First-principles data

| formula | symmetry | case | functional | remark | ΔE_sub [eV] |
|---|---|---|---|---|---|
| Nb3Si2 | P4/mbm | sodium on the silicon site, 1-in-12 replacement | SevenNet-0 (machine-learned potential) | - | 4.4 |
| Cs3SO4F | P-43m | Cl substituting for F, 1 in 4 | PBEsol | - | 1.9 |
| In7AlP2Sb6 | Pm | magnesium on the indium site (site 3 of 7), 1-in-14 replacement | r2SCAN+D3(BJ) | - | -0.1 |
| stannite-type Cu2HgSnTe4 | - | vanadium on the tin site, 1-in-4 replacement | r2SCAN+rVV10 | - | 0.0 |
| gamma-titanium aluminide | P4/mmm | yttrium on the titanium site, 1-in-16 replacement | HSE06 | - | 1.1 |
| ScRh4Ga3 | R-3m | Ni substituting for Rh (8-fold site), 1 in 16 | MACE-MPA-0 (machine-learned potential) | - | 0.9 |
| Cu3Au-type TaIr3 | - | cadmium on the tantalum site, 1-in-8 replacement | HSE06 | doubtful | 3.9 |
| rhombohedral BiAlO3 | - | palladium on the aluminum site, 1-in-8 replacement | r2SCAN | - | 8.2 |
| In4AlPAs4 | I-4m2 | germanium on the arsenic site (next to 2 Al and 2 In), 1-in-12 replacement | r2SCAN | - | 1.8 |
| HfTiSe3Te | P21/m | Ta substituting for Ti, 1 in 4 | r2SCAN+D3(BJ) | - | 1.2 |
| Ge (germanium) | - | sulfur at a substitutional site, 1-in-54 replacement | r2SCAN | doubtful | 1.4 |
| NiCo2Ge2 | P-6m2 | palladium on the nickel site, 1-in-6 replacement | PET-OMat-S (machine-learned potential) | not the ground state | 0.8 |